First-principles data

| Compound | System | experiment | Method | Computed VBM–CBM gap [eV] |
|---|---|---|---|---|
| MoWTe4 | two-dimensional structure, biaxially strained in plane by +2.4% | - | PBE+rVV10L | 0.99 |
| rhombohedral bismuth selenide | - | band gap 0.3 eV (298 K) | HSE06+D4 | 0.58 |